DFT results

Within HSE06, a (010)-oriented monoclinic CuAlSTe surface (Cc) (11.9 Å film) is found to have a calculated direct gap Eg,dir of 2.400 eV.

orthorhombic Ta3Mo2Rh (Cmmm) was studied in r2SCAN, where its near-Fermi-level density of states (DOS, window half-width ≈ 0.2 eV) equals 0.402 states/eV per atom.

orthorhombic CaLa2AgAu5 (Amm2) was studied in vdW-DF2 (remark: doubtful: it includes the strain energy of another functional's geometry), where its formation enthalpy equals -0.70 eV per atom.

V_Zn^{0} (site 2 of 3) in tetragonal ordered Mg0.125Cd0.125Zn0.75S (P-42m) (32-atom cell) was studied in r2SCAN, where its mean radial displacement of the defect's first coordination shell (positive outward) equals 0.034 Å and its largest displacement of a host atom equals 0.108 Å.

Within HSE12, Se_Ga in zinc-blende GaP (F-43m) (3.7% Se) is found to have a maximum site-projected spin moment of 0.155 Bohr magnetons.

BaMo3Se3 (P63/m) was studied in r2SCAN, where its volume equals 22.7 A^3/atom.

Within r2SCAN, a neutral Se vacancy (6-fold site) in a sheet of Mg2Al2S2Se3 (36-atom cell) is found to have an E_vac − E_CBM of 2.95 eV.

Li_Ga in hexagonal Cu6ZnGa (P-6m2) (1 in 6) was studied in r2SCAN+SOC, where its near-Fermi-level density of states (DOS, window half-width ≈ 0.4 eV) equals 0.284 states/eV per atom.

hexagonal V4GaGeC2 (P-6m2) was studied in PBEsol, where its formation enthalpy equals -0.59 eV per atom.

Se_As (site 2 of 2) in trigonal InGa2P2As (P3m1) (1 in 6) was studied in GAM (remark: doubtful), where its substitution energy E_sub equals 0.29 eV.

a (100)-oriented orthorhombic Hf2Zr2CN surface (Cmmm) (3.8 Å film) was studied in GAM, where its vacuum work function equals 3.62 eV.

Within PBEsol, Ru_Nb in cubic NbCo2 (Fd-3m) (1 in 8) is found to have an a-axis length of 6.624 Å, an average nearest-neighbor distance at the 16-coordinate dopant site of 2.743 Å and a ΔV/V (per-atom volumes) of -0.967 %.

Within HSEsol, a (110)-oriented tetragonal WFePt2 surface (P4/mmm) (5.8 Å film) is found to have a net spin moment of 0.85 Bohr magnetons per atom.

Within HSE06, a neutral Se-on-Pb antisite in HPbSeBr (C2/m) (24-atom cell, from the pure elements) (remark: doubtful: it includes the strain energy of another functional's geometry) is found to have an energy of formation of 1.65 eV.

Within HSE03, hexagonal ScZn2 (P63/mmc) is found to have a near-Fermi-level density of states (DOS, window half-width ≈ 0.4 eV) of 0.645 states/eV per atom.

Within LDA, Te_I (site 2 of 2) in rhombohedral K2NaYI6 (R3) (1 in 18) is found to have a cell spin magnetic moment of 1.001 Bohr magnetons and a maximum site-projected spin moment of 0.395 Bohr magnetons.

Zn_Ru^{0} (next to 6 Ru, 6 Si and 2 Zn) in monoclinic Ru6ZnSi5 (C2/m) (24-atom cell) was studied in r2SCAN, where its near-Fermi-level density of states (DOS, window half-width ≈ 0.4 eV) equals 0.238 states/eV per atom.

An isolated sheet of monoclinic NiS6F2 (C2/m) (2 layers) was studied in HSE06 (remark: not the ground state), where its ionization potential (IP) equals 6.42 eV.

Within HSE06, H_i^{0} in monoclinic TaMn2S6 (C2/m) (27-atom cell) is found to have a near-Fermi-level density of states (DOS, window half-width ≈ 0.4 eV) of 0.195 states/eV per atom, a spin polarisation in the vicinity of the Fermi level of 46.97 %, a cell spin magnetic moment of 16.52 Bohr magnetons and a maximum site-projected spin moment of 3.510 Bohr magnetons.

Within MACE-MPA-0 (machine-learned potential), a (110)-oriented cubic PtGe2 surface (Fm-3m) (10.6 Å film) is found to have a surface energy γ of 0.79 J/m^2.

A (110) film of BaSr2Zn (about 8 Å thick (on the ordered crystal's own axes), with La for the outermost Ba) was studied in HSE12s+SOC, where its vacuum work function equals 2.70 eV.

a (100)-oriented tetragonal BeCu2Br4 surface (I-42m) (14.0 Å film) was studied in sX-LDA, where its ionization potential (IP) equals 7.70 eV.

Within WC, a (101)-oriented tetragonal Zr4PtSi surface (P4/mcc) (6.2 Å film) (remark: doubtful: it includes the strain energy of another functional's geometry) is found to have a surface energy γ of 2.08 J/m^2.

Within PBEsol, the (010) surface of La2PtGa (P21/m) (10.8 Å film) is found to have a surface energy γ of 0.99 J/m^2.

Within PET-OMat-S (machine-learned potential), a (110)-oriented monoclinic Pt2Pd2Sn surface (C2/m) (10.2 Å film) is found to have a surface energy γ of 1.55 J/m^2.

Within PBEsol, Hf3ZrBi2P2 (P3m1) is found to have a volume of 20.9 A^3/atom.

Zn substituting for Al in LaScAl2 (P4/mmm) (12.5% Zn) was studied in r2SCAN, where its near-Fermi-level density of states (DOS, window half-width ≈ 0.4 eV) equals 0.567 states/eV per atom.

Within PET-OMAD-S+D3(BJ) (machine-learned potential), an isolated sheet of monoclinic ordered GaTe0.5Se0.5 (C2/m) (3 layers) is found to have an energy of cleavage of 0.49 J/m^2.

V_Mo^{0} (site 2 of 4) in rhombohedral ordered MoS1.5Se0.5 (R3m) (36-atom cell, from the pure elements) was studied in SevenNet-l3i5+D3(BJ) (machine-learned potential), where its energy of formation equals 4.17 eV.

A neutral Al-on-Zr antisite in Sc2ZrAl6 (P6/mmm) (54-atom cell, from the pure elements) was studied in LDA (remark: doubtful: it includes the strain energy of another functional's geometry), where its energy of formation equals 1.61 eV.

Zr substituting for Hf (site 1 of 2) in Hf2TaNb3N6 (P3m1) (1 in 8) was studied in BEEF-vdW, where its near-Fermi-level density of states (DOS, window half-width ≈ 0.4 eV) equals 0.276 states/eV per atom.

Within HSE12s, the (010) surface of BeZnS2 (Pmn21) (21.7 Å film) is found to have a calculated direct gap Eg,dir of 3.992 eV.